Computed values

ZnSiP2 (zinc silicon phosphide) [Pmn21] / revPBE / energy relative to the I-42d ordering: 76.78 meV/atom
ZnSnP2 (zinc tin phosphide) [Pmn21] / LDA / energy relative to the I-42d ordering: 51.06 meV/atom